Calculated properties

| crystal | space group | method | remark | result |
|---|---|---|---|---|
| Sb2Se2BrCl | P3m1 | r2SCAN+rVV10 | - | energy separation between the two highest valence bands 0.51 eV |
| TlPuCl4 | C2/c, No. 15 | r2SCAN+rVV10 | - | effective mass of electrons at an angle of 2° to the crystallographic c axis 12 m0 |
| Ba5As2O2 | Fmmm, No. 69 | r2SCAN+rVV10 shifted to the HSE06 gap | - | calculated offset of the absorption onset above the band gap 0.15 eV; direct absorption edge (α = 10 μm⁻¹) 2.05 eV; α_dir(589 nm) 10 per μm; theoretical maximum power conversion efficiency of a 0.5 μm thick solar cell from direct absorption 29.5 % |
| NiInF6 | P-1, No. 2 | r2SCAN+U | - | effective valence band density of states (300 K) 6e+19 cm^-3; VB1–VB2 splitting in the spin channel of the VBM 0.95 eV; energy spacing ΔE between the α- and β-spin valence-band tops 0.65 eV |
| ZnMoO2 | R-3m, No. 166 | HSE06 | - | calculated band gap 0.00 eV |
| Ca2CuGa | P21/m, No. 11 | r²SCAN | - | C11 62.7 GPa; C12 31.4 GPa; C13 23.4 GPa; C22 66.5 GPa; C23 27.8 GPa; C33 60.3 GPa |
| Pd3PtCu | P21/m | r²SCAN | - | enthalpy of formation -0.03 eV per atom |
| TaClF8 | Pcca, No. 54 | r2SCAN+rVV10 | - | Ta 5d orbital occupancy per atom 2.0; occupied Ta 5d band center relative to the valence band maximum -3.50 eV; Cl 3p orbital occupancy per atom 3.4; occupied Cl 3p band center relative to the valence band maximum -4.46 eV; F 2p orbital occupancy per atom 5.4; occupied F 2p band center relative to the valence band maximum -2.49 eV |
| YAgIn | P63/mmc, No. 194 | r²SCAN | - | electric field gradient (EFG) V_zz at yttrium nuclei -2.16 ×10²¹ V/m²; yttrium electric field gradient (EFG) asymmetry parameter 0.00; electric field gradient (EFG) V_zz at silver nuclei 9.46 ×10²¹ V/m²; silver electric field gradient (EFG) asymmetry parameter 0.00; electric field gradient (EFG) V_zz at indium nuclei 18.6 ×10²¹ V/m²; indium electric field gradient (EFG) asymmetry parameter 0.00 |
| P2Te | C2/m, No. 12 | HSE06 | - | calculated band gap 0.00 eV |
| V2WFe | Pmma, No. 51 | r²SCAN | - | N(E_F) including spin-orbit coupling 0.69 per eV per atom; atomization energy per atom with SOC 5.40 eV per atom |
| Au7Ge | Fm-3m, No. 225 | r²SCAN | - | ħω_p (intraband, unscreened) 5.49 eV; quasi-static Q_LSPR (−ε_1/ε_2) at 633 nm 1.7; solar absorptance at zero transmittance 25 %; daylight transmission at 10 nm thickness 38 %; mean interband ε″ (800–2500 nm) 76 |
| CaPt2InGe | P4/nmm, No. 129 | r²SCAN | - | N(E_F) including spin-orbit coupling 0.50 per eV per atom |
| C16H8F4I2N4 | P-1, No. 2 | r2SCAN+rVV10 | - | C45 -5.9 GPa; C46 12.2 GPa; C56 -12.0 GPa |
| CuPd2Cl6 | C2/c, No. 15 | r2SCAN+U+rVV10 | - | enthalpy of formation -0.62 eV per atom |
| KNaMgH4 | Cmcm, No. 63 | r²SCAN | - | avg. Bader vol. (K) 20.2 Å3; avg. Bader vol. (Na) 10.7 Å3; avg. Bader vol. (Mg) 5.8 Å3; avg. Bader vol. (H) 15.2 Å3 |
| MnAg2Au8 | C2/m, No. 12 | r²SCAN | - | closest Mn–Au contact distance 2.85 Å; shortest Au–Au bond length 2.86 Å; closest Ag–Au contact distance 2.89 Å |
| Sc4SiTe3 | P2/c, No. 13 | r²SCAN | - | C44 47.5 GPa; C55 50.6 GPa; C66 39.0 GPa; C15 -12.8 GPa; C25 9.9 GPa; C35 -1.3 GPa |
| C14H20O5 | P21 | r2SCAN + spin-orbit coupling | - | VB spin splitting 1 meV; magnitude of the conduction-band spin splitting 0.00 meV |
| CrSiF6 | P-1, No. 2 | HSE06 | - | calculated minimum direct energy gap 4.19 eV |
| MoNiB | Pnma, No. 62 | r²SCAN | - | imaginary part of the interband dielectric function at 0.5 eV 60; imaginary part of the interband dielectric function at 0.75 eV 39; imaginary part of the interband dielectric function at 1 eV 32; imaginary part of the interband dielectric function at 1.25 eV 37; imaginary part of the interband dielectric function at 1.5 eV 37; imaginary part of the interband dielectric function at 2 eV 31 |
| TlNiMo2O8 | P-3m1, No. 164 | r2SCAN+U | - | VB1–VB2 splitting in the spin channel of the VBM 0.93 eV |
| Rb3La3ZrSe8 | R-3m | r2SCAN+rVV10 | - | absolute value of eQV_zz/h at the lanthanum nucleus 32.2 MHz; highest La NQR frequency 6.90 MHz; electric field gradient (EFG) V_zz at zirconium nuclei 0.48 ×10²¹ V/m²; zirconium electric field gradient (EFG) asymmetry parameter 0.00; absolute value of eQV_zz/h at the zirconium nucleus 2.05 MHz; highest Zr NQR frequency 0.614 MHz |
| SrPd2Zn4 | P42/mnm, No. 136 | r²SCAN | - | free-carrier plasma frequency 5.76 eV; root mean square (RMS) electron velocity on the Fermi surface 8.63 ×10⁵ m/s; ρλ 13.4 ×10⁻¹⁶ Ω m²; smallest intraband plasma frequency 5.08 eV; maximum plasma frequency 6.92 eV; resistivity–mean free path product along the best axis 9.36 ×10⁻¹⁶ Ω m² |
| FeCoPt2 | I4/mmm, No. 139 | r²SCAN | - | free-carrier plasma frequency 6.25 eV; root mean square (RMS) electron velocity on the Fermi surface 6.82 ×10⁵ m/s; ρλ 10.5 ×10⁻¹⁶ Ω m²; smallest intraband plasma frequency 6.13 eV; maximum plasma frequency 6.30 eV; resistivity–mean free path product along the best axis 10.3 ×10⁻¹⁶ Ω m² |
| MgPd3Al2 | P4/mmm, No. 123 | r²SCAN | - | compression modulus 133 GPa |
| ordered Zr0.5Ti0.5Ag2 | P4/mmm, No. 123 | r²SCAN | elastically unstable | density ρ 8.78 g/cm³ |
| La3Au2Sn4 | C2/m, No. 12 | r²SCAN | - | C11 110 GPa; C12 41.9 GPa; C13 35.9 GPa; C22 126 GPa; C23 68.1 GPa; C33 105 GPa |
| Hf2CoCu | Fm-3m, No. 225 | r²SCAN | - | enthalpy of formation -0.24 eV per atom |
| K3CaCe2O6 | C2/m, No. 12 | r2SCAN+U | - | volume dependence of the magnetic moment, ∂ln m/∂ln V 0.10; modulus of hydrostatic compression 75.2 GPa |
| Ba2Pd3PtGa4 | P-4m2 | r²SCAN | - | density of electronic states at ε_F 0.52 per eV per atom |
| LiMgPdSn-type TiFeCoAl | - | r²SCAN | - | enthalpy of formation -0.47 eV per atom |